Calculated properties

LaGdO2 (lanthanum gadolinium oxide) (space group R-3m) was studied in r2SCAN meta-GGA, where its ε2^inter(3 eV) equals 2.9 and its ε2^inter(5 eV) equals 1.1.

the Y-Pd-Al compound YPd3Al2 (space group P6/mmm) was studied in r2SCAN meta-GGA, where its ε2^inter(3 eV) equals 8.1 and its ε2^inter(5 eV) equals 7.0.

Within r2SCAN meta-GGA, Mg8AgAu2 (space group Immm) is found to have an ε2^inter(3 eV) of 8.2 and an ε2^inter(5 eV) of 1.8.

Within r2SCAN meta-GGA, the Ca-La-Mg compound CaLa3Mg4 (space group Pmmm) is found to have an ε2^inter(0.5 eV) of 66, an ε2^inter(0.75 eV) of 44, an ε2^inter(1 eV) of 36, an ε2^inter(1.25 eV) of 30, an ε2^inter(1.5 eV) of 23 and an ε2^inter(2 eV) of 16.

Within r2SCAN+rVV10, CaSnSe2 (calcium tin selenide) (space group P4/mmm) is found to have an ε2^inter(0.5 eV) of 5.1, an ε2^inter(0.75 eV) of 6.3, an ε2^inter(1 eV) of 8.7, an ε2^inter(1.25 eV) of 12, an ε2^inter(1.5 eV) of 16 and an ε2^inter(2 eV) of 18.

Within r2SCAN meta-GGA, PaCoAl (space group P-62m) is found to have an ε2^inter(0.5 eV) of 64, an ε2^inter(0.75 eV) of 39, an ε2^inter(1 eV) of 38, an ε2^inter(1.25 eV) of 33, an ε2^inter(1.5 eV) of 30 and an ε2^inter(2 eV) of 30.

V2SiC (space group P63/mmc) was studied in r2SCAN meta-GGA, where its ε2^inter(0.5 eV) equals 41, its ε2^inter(0.75 eV) equals 33, its ε2^inter(1 eV) equals 22, its ε2^inter(1.25 eV) equals 31, its ε2^inter(1.5 eV) equals 43 and its ε2^inter(2 eV) equals 19.

Within r2SCAN meta-GGA, the Ba-Ir-Ag compound Ba4IrAg2 (space group C2/m) is found to have an ε2^inter(0.5 eV) of 36, an ε2^inter(0.75 eV) of 25, an ε2^inter(1 eV) of 19, an ε2^inter(1.25 eV) of 16, an ε2^inter(1.5 eV) of 15 and an ε2^inter(2 eV) of 12.

the Sc-Rh-Zn compound ScRhZn (space group Cmcm) was studied in r2SCAN meta-GGA, where its ε2^inter(3 eV) equals 16 and its ε2^inter(5 eV) equals 9.1.

Ta2WS6 (tantalum tungsten sulfide) (space group C2/m) was studied in r2SCAN+rVV10, where its ε2^inter(0.5 eV) equals 10, its ε2^inter(0.75 eV) equals 4.9, its ε2^inter(1 eV) equals 5.8, its ε2^inter(1.25 eV) equals 6.7, its ε2^inter(1.5 eV) equals 7.5 and its ε2^inter(2 eV) equals 12.

the Y-Ru-Cu compound Y5Ru4Cu (space group P4/mmm) was studied in r2SCAN meta-GGA, where its ε2^inter(3 eV) equals 9.0 and its ε2^inter(5 eV) equals 9.8.

Within r2SCAN meta-GGA, the Ni-Pd-Cu compound NiPd2Cu (space group Fm-3m) is found to have an ε2^inter(3 eV) of 9.9 and an ε2^inter(5 eV) of 4.7.